{"compound": "Zn₂Mg₂Se₃Te", "space_group": "Pm", "method": "r2SCAN meta-GGA", "remark": "without LO-TO splitting", "highest-frequency Γ mode without LO–TO splitting [cm^-1]": 305}
{"compound": "vulcanite copper monotelluride", "space_group": "Pmmn", "system": "+4.5% (001) biaxial strain", "method": "optPBE-vdW", "remark": "without LO-TO splitting", "highest-frequency Γ mode without LO–TO splitting [cm^-1]": 163}